Simulation summary

Within r2SCAN+rVV10, 3R-Ta2CS2 (R-3m) (remark: metallic, and in good metals electrons carry most of the heat) is found to have a K/G of 1.56, a longitudinal wave velocity of 3.88 km s⁻¹, a shear wave velocity of 2.28 km s⁻¹, a v_m of 2.53 km s⁻¹, a Debye temperature of 298 K and a minimum lattice thermal conductivity κ_min of 0.74 W/(m K).